CuPt-type InGaAs2 by DFT (PBE) => lattice constant a 4.221 Å, lattice constant c 20.73 Å, density 5.208 g/cm³, mean distance to the nearest neighbour 2.537 Å, shortest distance between two atoms 2.484 Å
M'-YTaO4, (010) face, 16.6 Å thick by DFT (PBE) => surface energy 0.59 J/m2
Hf5GaSn3 in P63/mcm by DFT (PBE) => density of states within about 0.4 eV of the Fermi level 0.546 states/eV per atom
PtS2 in Pa-3, (111) face, 10.1 Å thick by DFT (r2SCAN) => electron affinity 6.15 eV